We ran r²SCAN on Ca on Ge's site in zinc-blende GeSi (F-43m) and found that its distance from the Ca atom to its nearest neighbour, Si (charge +1) is 2.74 Å and its displacement of the Ca atom from the lattice site (charge +1) is 1.21 Å.